Computed values

With rev-vdW-DF2, we obtain for the reaction PF2* → PF* + F* on Rh(100) (remark: this method missed its lab check) an activation barrier from the adsorbed reactant of 0.43 eV. With optB88-vdW//rev-vdW-DF2, we obtain for the reaction Ir(hfac)(CO)2* → Ir(CO)2* + hfac* on Ir(211) precovered with 7.7 NH per nm² (1.82 nm² cell, hfac: hexafluoroacetylacetonate) (remark: the same calculation in rev-vdW-DF2 missed its lab check on clean surfaces' barriers; an adsorbed state may be short-lived; it may split as it lands; the barrier may be far too high, as the path may not begin at the reactant's lowest pose; DFT didn't follow the whole path) an activation barrier from the adsorbed reactant of 0.58 eV.